{"compound": "pilsenite (Bi₄Te₃)", "system": "Mg-on-Bi substitution (Mg_{Bi}) (3-fold site), 1 out of 16", "method": "AM05", "remark": "doubtful: it includes the strain energy of another functional's geometry", "substitutional energy [eV]": 0.49}
{"compound": "Tl₂Sn₂S₃", "space_group": "C2/c, no. 15", "system": "Ge-on-Sn substitution (Ge_{Sn}), 1 out of 8", "method": "PET-OMat-S (machine-learned potential)", "substitutional energy [eV]": 0.40}